DFT results

* orthorhombic Li2PdO2 (space group Immm), missing Li atom: r2SCAN with HSE06 band edges (remark: further charges may be stable) unpaired electrons (charge 0) 1, unpaired electrons (charge -1) 0.00
* wurtzite-stannite Cu2MgSiS4, Mg-on-Si antisite: r2SCAN with HSE06 band edges unpaired electrons (charge 0) 0.00, unpaired electrons (charge -1) 1, unpaired electrons (charge -2) 0.00
* Li3BO3 (space group P21/c), O vacancy, site 4e at 0.47 0.14 0.4: r2SCAN with HSE06 band edges unpaired electrons (charge +2) 0.00, unpaired electrons (charge +1) 1, unpaired electrons (charge 0) 0.00, unpaired electrons (charge -1) 1, unpaired electrons (charge -2) 0.00
* triclinic Tl2SiS3 (space group P-1), missing Tl atom, 2i Wyckoff site with reduced coordinates (0.31, 0.26, 0.61): r2SCAN+rVV10 with HSE06 band edges (remark: further charges may be stable) unpaired electrons (charge 0) 1, unpaired electrons (charge -1) 0.00
* monoclinic gallium niobate (GaNbO4) (space group C2/m), Nb-site Fe: r2SCAN with HSE06 band edges unpaired electrons (charge +3) 0.00, unpaired electrons (charge +1) 4, unpaired electrons (charge 0) 3, unpaired electrons (charge -1) 4, unpaired electrons (charge -2) 5
* tetragonal ordered Mg0.4Cd0.6Se (space group I-4m2), native Se interstitial: r2SCAN+rVV10 with HSE06 band edges unpaired electrons (charge +2) 0.00, unpaired electrons (charge +1) 1, unpaired electrons (charge 0) 0.00
* trigonal AlSiO3 (space group P-31m), O-site F: r2SCAN with HSE06 band edges unpaired electrons (charge +1) 0.00, unpaired electrons (charge 0) 1, unpaired electrons (charge -1) 0.00
* orthorhombic KAuS5 (space group Ibam), S-site P, Wyck. 16k, x/a = 0.21, y/b = 0.18, z/c = 0.11: r2SCAN with HSE06 band edges unpaired electrons (charge +1) 0.00, unpaired electrons (charge 0) 1, unpaired electrons (charge -1) 0.00
* rutile TiO2 (space group P42/mnm), interstitial B: r2SCAN with HSE06 band edges (remark: further charges may be stable) unpaired electrons (charge +3) 0.00, unpaired electrons (charge +2) 1
* defect chalcopyrite zinc gallium telluride, Zn-site Cr: r2SCAN+rVV10 with HSE06 band edges (remark: further charges may be stable) unpaired electrons (charge +1) 3, unpaired electrons (charge 0) 4, unpaired electrons (charge -1) 5
* MgAl2Se4 (space group R-3m), interstitial Se: r2SCAN+rVV10 with HSE06 band edges (remark: further charges may be stable) unpaired electrons (charge 0) 0.00, unpaired electrons (charge -1) 1, unpaired electrons (charge -2) 0.00
* molybdenite (molybdenum disulfide) (space group P6_3/mmc), Mo-on-S antisite: r2SCAN+rVV10 with HSE06 band edges (remark: The perfect crystal gains by a distortion that a defect or a carrier set off in another calculation, so it is probably unstable at 0 K, and these numbers are for the undistorted form) unpaired electrons (charge +1) 1, unpaired electrons (charge 0) 2
* hexagonal SrHfSi3O9 (space group P-6c2), Si-on-Hf antisite: r2SCAN with HSE06 band edges unpaired electrons (charge +1) 1, unpaired electrons (charge 0) 0.00
* monoclinic Cu2Ga2SeS3 (space group C2), Cu-site Cr: r2SCAN with HSE06 band edges unpaired electrons (charge +1) 4, unpaired electrons (charge 0) 5
* trigonal magnesium orthosilicate (Mg2SiO4) (space group P-3m1), Si-site P: r2SCAN with HSE06 band edges unpaired electrons (charge +1) 0.00, unpaired electrons (charge 0) 1, unpaired electrons (charge -1) 0.00
* orthorhombic Ba2SrO3 (space group Immm), missing Ba atom: r2SCAN with HSE06 band edges unpaired electrons (charge 0) 0.00, unpaired electrons (charge -1) 1, unpaired electrons (charge -2) 0.00